1. clean copper (111) surface, ordered monolayer of the phosphonic acid C6H7O3P (R-PO(OH)2 → RPO3* + H2, R = phenyl), grafting density 5.21 molecules/nm², 2 per simulation cell: rev-vdW-DF2 (remark: this kind of calculation missed its lab check; such changes were mostly too negative; includes a rearrangement of the surface; without spin, though the layer may be magnetic) change in work function on coating -0.90 eV